We ran PET-OMAD-S (machine-learned potential) on the (10-10) surface of LaPdHg (P-62m) (20.0 Å film) and found that its surface energy γ is 1.01 J m⁻².

When the (100) face of MgNb₂S₄ (magnesium niobium sulfide) (Pnnm) (d_slab = 5.7 Å) is calculated with MACE-MPA-0 (machine-learned potential), the surface energy γ is 1.13 J m⁻².